First-principles data

crystal	space group	system	functional	work function [eV]
Zr4Zn2O	P4/mmm	(110) surface	r2SCAN meta-GGA	3.67
TmMn6Al6	Imm2	(130) slab	r2SCAN meta-GGA	4.32
Zr3N	R-3c	(11-26) surface	r2SCAN meta-GGA	3.15
Ca2AgSi3	Fmmm	(012) slab	r2SCAN meta-GGA	3.75
MnP-type PtGe	-	(101) slab	r2SCAN meta-GGA	5.02
Hg5Pb	Pmmn	(130) surface	r2SCAN+rVV10	4.12
RbPb2Sn2	I4/mmm	(103) slab	r2SCAN+rVV10	3.67
Y3Cu2Al7	R-3m	(02-21) slab	r2SCAN meta-GGA	3.86
HfIrZn	Cmcm	(010) slab	r2SCAN meta-GGA	4.28
MgIn2Bi	P4/mmm	(111) slab	r2SCAN+rVV10	3.93
MnFe6Sn	Cmmm	(010) slab	r2SCAN meta-GGA	4.16
Mo3Se4	R-3	(10-11) surface	r2SCAN meta-GGA	5.30
PaIr3	Pm-3m	(110) surface	r2SCAN meta-GGA	4.00
PtAu	P4/mmm	(102) surface	r2SCAN meta-GGA	5.47
ZnNb3Se6	P6322	(0001) slab	r2SCAN meta-GGA	4.54
FeSi-type PtAl	-	(201) slab	r2SCAN meta-GGA	4.93
Sn3Se4	R-3m	(0001) slab	r2SCAN+rVV10	5.30
Hf2MnIr	Fm-3m	(311) slab, no spin	r2SCAN meta-GGA	3.73
Ho3Tm2S6	C2/m	(10-1) slab	r2SCAN meta-GGA	2.56
Ac2Ga2Te	R-3m	(10-17) slab	r2SCAN+D4	2.95
Bi2In2Te5	P-3m1	(0001) slab	r2SCAN+rVV10	4.64
Ti5VC3	C2/m	(001) surface	r2SCAN meta-GGA	4.20
Pt7InSb2	I4/mmm	(116) slab	r2SCAN+rVV10	5.00
Fe8Co2Ga	C2/m	(110) slab	r2SCAN meta-GGA	3.84